1. SiCl₄* dissociation to SiCl₃* + Cl* at the (211) surface of rhodium: harmonic transition-state theory on r²SCAN+rVV10//rev-vdW-DF2 (remark: the same calculation in rev-vdW-DF2 missed its lab check on barriers; the saddle is mainly another motion than the bond's breaking; the slab's lower magnetic state isn't used; further bonds break past the saddle) log10 of the forward rate coefficient in s⁻¹ at 200 °C 11.4, log10 of the forward rate coefficient in s⁻¹ at 300 °C 11.6, log10 of the forward rate coefficient in s⁻¹ at 400 °C 11.7, base-10 logarithm of the per-site reverse rate constant in s⁻¹ at 300 °C and unit coverages -9.9, log10 of the reactive sticking probability at 300 °C 0.0
2. the reaction SiH3OC(CH3)(CHC(CH3)(O))* → SiH2OC(CH3)(CHC(CH3)(O))* + H* on Si-terminated IrSi(011) (axes b < a < c): harmonic transition-state theory on optB88-vdW//rev-vdW-DF2 (remark: the same calculation in rev-vdW-DF2 missed its lab check on barriers; a lower, chelated state may have been missed; the saddle has no imaginary mode on a rigid slab; it probably has a faster way to split; the saddle is mainly another motion than the bond's breaking) log10 of the forward rate coefficient in s⁻¹ at 200 °C 12.0, log10 of the forward rate coefficient in s⁻¹ at 300 °C 12.1, log10 of the forward rate coefficient in s⁻¹ at 400 °C 12.1
3. conversion of hexafluoroacetylacetonate and HCOOH to hexafluoroacetylacetone (enol) and HCOO on iridium (211) (all species adsorbed), Hhfac: hexafluoroacetylacetone (enol), hfac: hexafluoroacetylacetonate: harmonic transition-state theory on r²SCAN+rVV10//rev-vdW-DF2 (remark: the same calculation in rev-vdW-DF2 missed its lab check on barriers) base-10 logarithm of the per-site forward rate constant in s⁻¹ at 200 °C and unit coverages 7.5, base-10 logarithm of the per-site forward rate constant in s⁻¹ at 300 °C and unit coverages 8.3, base-10 logarithm of the per-site forward rate constant in s⁻¹ at 400 °C and unit coverages 8.8, base-10 logarithm of the per-site reverse rate constant in s⁻¹ at 300 °C and unit coverages 1.3
4. c-[C(C(CH)(CH₃))CHCHC(CH₃)CHCH]* + O* → c-[C(C(CH)(CH₃))CHCHC(CH₂)CHCH]* + OH* on Ru(101̄1): harmonic transition-state theory on RPBE//rev-vdW-DF2 base-10 logarithm of the per-site forward rate constant in s⁻¹ at 200 °C and unit coverages -0.3, base-10 logarithm of the per-site forward rate constant in s⁻¹ at 300 °C and unit coverages 2.0, base-10 logarithm of the per-site forward rate constant in s⁻¹ at 400 °C and unit coverages 3.6, base-10 logarithm of the per-site reverse rate constant in s⁻¹ at 300 °C and unit coverages 4.2
5. TaF₂(a) + H(a) → TaF(a) + HF(a) on an ε-TaN(101̄1) slab terminated by N atoms: harmonic transition-state theory on RPBE//rev-vdW-DF2 (remark: freeing the products takes more than this barrier; only an estimate, as no saddle converged; a reactant or product has no intact minimum) base-10 logarithm of the per-site forward rate constant in s⁻¹ at 200 °C and unit coverages -13.7, base-10 logarithm of the per-site forward rate constant in s⁻¹ at 300 °C and unit coverages -8.8, base-10 logarithm of the per-site forward rate constant in s⁻¹ at 400 °C and unit coverages -5.4
6. HCOO* dissociation to HCO* + O* at the (111) surface of nickel: harmonic transition-state theory on optB88-vdW//rev-vdW-DF2 (remark: the same calculation in rev-vdW-DF2 missed its lab check on barriers) log10 of the forward rate coefficient in s⁻¹ at 200 °C 1.3, log10 of the forward rate coefficient in s⁻¹ at 300 °C 3.2, log10 of the forward rate coefficient in s⁻¹ at 400 °C 4.6, base-10 logarithm of the per-site reverse rate constant in s⁻¹ at 300 °C and unit coverages 6.1
7. AlH₂(acac)(ads) → AlH₂(ads) + acac(ads) on Cu(111), acac: acetylacetonate: harmonic transition-state theory on r²SCAN+rVV10//rev-vdW-DF2 (remark: the same calculation in rev-vdW-DF2 missed its lab check on barriers; only an estimate, as no saddle converged; further bonds break past the saddle) log10 of the forward rate coefficient in s⁻¹ at 200 °C -7.2, log10 of the forward rate coefficient in s⁻¹ at 300 °C -3.6, log10 of the forward rate coefficient in s⁻¹ at 400 °C -1.1, base-10 logarithm of the per-site reverse rate constant in s⁻¹ at 300 °C and unit coverages 11.4, log10 of the reactive sticking probability at 300 °C -4.8
8. the reaction MoCp(CO)2(NO)* → Mo(CO)2(NO)* + (Cp)* on Mo(110): harmonic transition-state theory on r²SCAN+rVV10//rev-vdW-DF2 (remark: the same calculation in rev-vdW-DF2 missed its lab check on barriers; it probably has a faster way to split; DFT didn't follow the whole path) log10 of the forward rate coefficient in s⁻¹ at 200 °C -16.3, log10 of the forward rate coefficient in s⁻¹ at 300 °C -11.1, log10 of the forward rate coefficient in s⁻¹ at 400 °C -7.4, base-10 logarithm of the per-site reverse rate constant in s⁻¹ at 300 °C and unit coverages -11.4, log10 of the reactive sticking probability at 300 °C 0.0
9. Al(C₂H₅)₃* + TiBr₄* -> Al(C₂H₅)₃Br* + TiBr₃* on γ-TiAl(110) with Al termination: harmonic transition-state theory on r²SCAN+rVV10//rev-vdW-DF2 (remark: the same calculation in rev-vdW-DF2 missed its lab check on barriers; the saddle is only one stage's, and another may be higher; DFT didn't follow the whole path; the slab's lower magnetic state isn't used) base-10 logarithm of the per-site forward rate constant in s⁻¹ at 200 °C and unit coverages 5.3, base-10 logarithm of the per-site forward rate constant in s⁻¹ at 300 °C and unit coverages 6.8, base-10 logarithm of the per-site forward rate constant in s⁻¹ at 400 °C and unit coverages 7.9
10. reaction Al(CH3CH(CH2)CH3)(acac)* → Al(acac)* + CH3CH(CH2)CH3* on Al-terminated RuAl(100), acac: acetylacetonate: harmonic transition-state theory on r²SCAN+rVV10//rev-vdW-DF2 (remark: the same calculation in rev-vdW-DF2 missed its lab check on barriers) log10 of the forward rate coefficient in s⁻¹ at 200 °C 0.5, log10 of the forward rate coefficient in s⁻¹ at 300 °C 2.6, log10 of the forward rate coefficient in s⁻¹ at 400 °C 4.1, base-10 logarithm of the per-site reverse rate constant in s⁻¹ at 300 °C and unit coverages 11.9
11. reaction Ni(tmeda)Cl* → Ni(tmeda)* + Cl* on Ni-terminated δ-Ni2Si(100) (axes b < a < c), tmeda: tetramethylethylenediamine: harmonic transition-state theory on rev-vdW-DF2 (remark: this method missed its lab check on barriers) log10 of the forward rate coefficient in s⁻¹ at 200 °C 12.5, log10 of the forward rate coefficient in s⁻¹ at 300 °C 12.5, log10 of the forward rate coefficient in s⁻¹ at 400 °C 12.5, base-10 logarithm of the per-site reverse rate constant in s⁻¹ at 300 °C and unit coverages 9.1
12. the reaction AlH3(N(CH3)3)* → AlH2(N(CH3)3)* + H* on Al/Ni-terminated NiAl(110) precovered with 8.5 CO per nm², 0.94 nm² cell: harmonic transition-state theory on RPBE//rev-vdW-DF2 (remark: the saddle has no imaginary mode on a rigid slab; the layer rearranges into a higher form than its reference, and a lower one may exist; may be too fast, as any rise to the separated fragments isn't counted; the reactant is unbound in this method, so this means little) log10 of the forward rate coefficient in s⁻¹ at 200 °C 8.3, log10 of the forward rate coefficient in s⁻¹ at 300 °C 8.9, log10 of the forward rate coefficient in s⁻¹ at 400 °C 9.4